First-principles data

| formula | system | theory | remark | result |
|---|---|---|---|---|
| EtI adsorbed on amorphous SiO2 with 4.1 Si-CH3 per nm² | coverage 0.69 per nm², intact | RPBE-D3//r2SCAN+rVV10 | not checked against measurements; one small patch, and a learned potential made the glass | binding energy to the surface (negative if bound) -0.53 eV |
| HNEt2 adsorbed on Si(100)-(2×1), with one Cl on each dimer atom | coverage 0.85 per nm², intact | RPBE-D3//r2SCAN+rVV10 | not checked against measurements | binding energy to the surface (negative if bound) -0.32 eV |
| clean alpha-phase Al$_2$O$_3$(0001) substrate after N$_2$H$_4$ adsorption | coverage 0.73 per nm², intact | HSE06-D3//r2SCAN+rVV10 | - | binding energy to the surface (negative if bound) -2.02 eV |
| CH$_3$OH on Br-precovered Mo(110) (6.2 Br/nm²) | 1.12 nm² cell | RPBE//rev-vdW-DF2 | the same calculation in rev-vdW-DF2 missed its lab check on clean surfaces | ΔE$_{ads}$ (negative for stable adsorption) -0.04 eV; ΔE$_{ads}$ relative to the clean surface (positive = weaker adsorption) 0.24 eV |
| HfCl$_4$ on the chlorinated monoclinic HfO$_2$ (-111) surface (Cl: 2.3 terminal, 6.9 bridging per nm²) | coverage 0.76 per nm², intact | HSE06-D3//r2SCAN+rVV10 | not checked against measurements | binding energy to the surface (negative if bound) -0.78 eV |
| Hf(MeCp)2Me(OMe) adsorbed on bare Cu2O(111) | coverage 0.81 per nm², intact | r2SCAN+rVV10 | not checked against measurements; at best metastable, as a reacted form is lower in r2SCAN+rVV10 | binding energy to the surface (negative if bound) -2.17 eV |
| BH$_3$ on clean Ge(100)-p(2×2) with buckled dimers | coverage 0.78 per nm², intact | HSE06-D3//r2SCAN+rVV10 | the same calculation in r2SCAN+rVV10 missed its lab check; counts from the monomer, though the vapour can be largely dimers | binding energy to the surface (negative if bound) -1.46 eV |
| 2,2,6,6-tetramethyl-3,5-heptanedione (enol) adsorbed on Ru(0001), with a full layer of H in fcc hollows | coverage 0.63 per nm², intact | r2SCAN+rVV10 | not checked against measurements | binding energy to the surface (negative if bound) -0.80 eV |